Crystal & Space group & Case & Functional & Result \\
\hline
Ca$_{2}$Zn$_{2}$GeSn & P-6m2 & - & HSE06 & density of states within about 0.2 eV of the Fermi level 0.140 states/eV per atom; shear modulus (Hill average) 37.80 GPa; Young's modulus (Hill average) 89.74 GPa; elastic constant C11 133.6 GPa; elastic constant C12 37.85 GPa; elastic constant C13 19.26 GPa \\
lanthanum nickel copper silicide La$_{2}$Ni$_{4}$CuSi$_{3}$ & P-4m2 & -1.5% biaxial strain in the (110) plane & LDA & density of states within about 0.2 eV of the Fermi level 0.684 states/eV per atom \\
RhZn$_{2}$Ga intermetallic & P2$_{1}$/m & +0.5% biaxial strain in the (001) plane & PBEsol & density of states within about 0.2 eV of the Fermi level 0.386 states/eV per atom; energy relative to the unstrained cell 0.411 meV/atom; mean in-plane stress, positive in tension 1.229 GPa \\
Hf$_{5}$C$_{4}$O & R-3m & -3% uniaxial strain along [11-20], other dimensions held & PBEsol & density of states within about 0.2 eV of the Fermi level 0.268 states/eV per atom; energy relative to the unstrained cell 17.21 meV/atom; uniaxial stress, positive in tension -15.56 GPa \\
PdHBr$_{6}$ & C2/m & - & rMS-RPBEl & density of states within about 0.2 eV of the Fermi level 0.610 states/eV per atom \\
Pd$_{2}$Cd intermetallic & P6$_{3}$/mmc & - & r2SCAN-L & density of states within about 0.2 eV of the Fermi level 0.318 states/eV per atom \\
Ga3Al2N2Sb3 & Cm & - & HSE06 & density of states within about 0.2 eV of the Fermi level 0.052 states/eV per atom \\
Ti$_{2}$PtAl$_{3}$ intermetallic & Cmmm & +1.5% shear strain between [100] and [010] & r2SCAN & density of states within about 0.2 eV of the Fermi level 0.613 states/eV per atom; energy relative to the unstrained cell 1.099 meV/atom; shear stress 1.533 GPa \\
AgPd5 & C2/m & - & PBEsol & density of states within about 0.2 eV of the Fermi level 1.658 states/eV per atom \\
vanadium tantalum niobium nitride VTaNbN$_{3}$ & P3m1 & at 3 GPa & revTPSS & density of states within about 0.2 eV of the Fermi level 0.588 states/eV per atom \\
CrB-type ScSi & Cmcm & at 2 GPa & MS1 & density of states within about 0.2 eV of the Fermi level 0.480 states/eV per atom; mean Fermi velocity 4.660 10⁵ m/s \\
magnesium molybdenum fluoride MgMoF$_{6}$ & Fm-3m & - & TASK & density of states within about 0.2 eV of the Fermi level 0.898 states/eV per atom; spin polarisation near the Fermi level 100 %; largest spin moment on one atom 1.872 μB \\